HSE06 predicts that CaInI3 (Cmcm) has a calculated VBM–CBM gap of 3.64 eV.
r2SCAN predicts that In2GeTe (I-42d) (-0.8% biaxial strain in the (001) plane) has a min. optical phonon freq. at Γ (imag. as negative) of 40.58 1/cm.
BEEF-vdW predicts that double perovskite Ba2LuNbO6 has a min. optical phonon freq. at Γ (imag. as negative) of -45.05 1/cm.
LDA predicts that BeCd2HgTe4 (I-42m) has a transverse wave speed c_T in a polycrystalline solid of 1.723 km s⁻¹ and an elastic Debye temperature θ_D of 185.4 K.
MS0 gives GaAsTe2 (R-3m) a calculated VBM–CBM gap of 0.00 eV.
PBEsol+DMFT gives TiGaSi (Cmcm) a largest lasting magnetic moment of any d shell in the paramagnetic regime of 0.133 μB, a max. d-shell μ_inst of 1.635 μB and a mass enhancement factor of 1.124.
optB86b-vdW gives ZrTa3B4 (Pmm2) a calculated VBM–CBM gap of 0.00 eV.
PBEsol gives ScZr3 (P4/mmm) a c13 of 71.54 GPa, a c33 of 98.32 GPa, a c44 of 43.93 GPa, a Drude ħω_p (rms average over x, y and z) of 4.238 eV, an ab-plane unscreened plasma frequency of 4.366 eV and a c-axis Drude plasma frequency of 3.971 eV.
PET-OMAD-S (machine-learned potential) predicts that NaAgTl2S2Se2 (C2) has an E_form of -0.33 eV/atom.
HSE06 predicts that NaKH2 (R3m) has a calculated smallest direct gap of 4.365 eV.
r2SCAN predicts that CaAcGaO4 (I4mm) (on the lattice of SrAcGaO4) has a min. optical phonon freq. at Γ (imag. as negative) of 62.96 1/cm, an ε_∞ (isotropic average) of 4.072, a zero-frequency electronic refractive index (directional average) of 2.018 and a double refraction (n_e − n_o) of 0.007.
r2SCAN predicts that MgLi2SiTe4 (I-42m) (remark: without LO-TO splitting) has a highest phonon wavenumber at q = 0 (without LO–TO splitting) of 382 1/cm.